Calculated properties

With r2SCAN, we obtain for tin substituted for molybdenum at the (112)[1-10] symmetrical tilt grain boundary in C11b-structured MoSi2 (solute at the most compressed Mo site of the GB, 1 atom per 0.82 nm²) (remark: not checked against measurements; the solute relaxes over 1 Å off that site) a solute binding energy relative to a substitutional site in bulk MoSi2, negative if bound of -1.73 eV.